crystal & space group & functional & energy of formation [eV/atom] & experiment \\
\hline
cryolite-type sodium yttrium chloride & - & r²SCAN+rVV10 & -2.37 & - \\
Al₂Te₂O₇ & C2/c, #15 & DFT-r2SCAN & -2.00 & - \\
C12H6O2Br4 & C2 & r²SCAN+rVV10 & -0.10 & - \\
XeTe₄O₄F₂₀ & P1̄, #2 & r²SCAN+rVV10 & -1.77 & - \\
Tl₂ReCl₅F & I4mm, #107 & r²SCAN+rVV10 & -1.32 & - \\
BaCu₁₀P₄ & C2/m, #12 & DFT-r2SCAN & -0.28 & - \\
GeSi₂As₄ & I4̄2m, #121 & DFT-r2SCAN & -0.03 & - \\
Ba2TiSeS3 & Immm & r²SCAN+rVV10 & -2.03 & - \\
CdBi₂ & I4₁22, #98 & r²SCAN+rVV10 & 0.07 & - \\
Fr₃Br₂Cl & P3̄m1, #164 & r²SCAN+rVV10 & -2.03 & - \\
Ba₄GeSi & R3̄m, #166 & DFT-r2SCAN & -0.51 & - \\
Zr₅Ir & C2/m, #12 & DFT-r2SCAN & -0.31 & - \\
Y3Co2Ge7 & Cmmm & DFT-r2SCAN & -0.57 & - \\
MnTi3Se6 & R-3 & DFT-r2SCAN & -1.27 & - \\
orthorhombic caesium perrhenate & - & DFT-r2SCAN & -2.06 & formation enthalpy -1076 kJ/mol (298 K) \\
Ba₃Sc₂PuO₉ & P3̄m1, #164 & r²SCAN+U & -3.39 & - \\